Simulation summary

formula	space group	case	theory	remark	electron affinity [eV]
Ge4Si3C	Cm	(0 1 0) surface plane, 9.4 Å film	DFT (PBEsol)	-	4.6
BiSbI6	R3	sheet, 3 layers	revPBE+D3	-	3.6
GeSc2Se2Te2	Imm2	(0 1 0) surface plane, 8.5 Å film	DFT (PBE)	-	4.1
Al2PSb	R3m	(11-20) surface plane, 18.5 Å film	DFT (PBE)	-	4.2
GeSb2Te4 (GST124)	R3m	sheet, 1 layer	HSE06 hybrid DFT	doubtful	4.7
ZrSnS4	P2/m	sheet, 2 layers	DFT-LDA	-	6.6
PbSnTe2	P4/mmm	(1 1 0) surface plane, 19.4 Å film	DFT (PBE)	-	3.6
MgSn3O4	Amm2	sheet, 1 layer	PBE+D3(BJ)	doubtful	2.7